Calculated properties

compound & system & functional & remark & result \\
\hline
β-Si3N4(0001) (6.0 NH2/nm², 6.0 NH/nm²) & surface N atom (bonded to 2 H and Si, and to Hf of the adsorbate; donating an H bond to N; 0.1 Å above the adsorbate-free surface's top heavy atom; one of 3 alike) beside the adsorbed product of the step N-HfCl3* + N2H4 → N-HfCl2(NHNH2)* + HCl (earlier: HfCl4 binds at N-H and loses Cl as HCl), adsorption density 0.67 nm⁻² & PBEsol ΔSCF on r2SCAN+rVV10 geometries & its lab check passed, but had no case like this; the product may have lower forms & N 1s core-electron binding energy (CEBE) from the adsorbate-free substrate's vacuum level on a scale anchored to one measured line 402.42 eV; N 1s binding energy shift relative to the substrate peak 1.86 eV \\
(101)-oriented α-cristobalite SiO2 with a single-silanol surface concentration of 4.9 × 10¹⁴ cm⁻² & N atom (in C10H29N4Ta; bonded to 2 C and Ta) of reacted Ta(NtBu)(NMe2)3 (turned into C10H29N4Ta (with H2 from the slab, on O)), adsorption density 0.61 nm⁻² & PBEsol ΔSCF on r2SCAN+rVV10 geometries & its lab check passed, but had no case like this; other products may be lower & N 1s core-electron binding energy (CEBE) from the adsorbate-free substrate's vacuum level on a scale anchored to one measured line 404.16 eV \\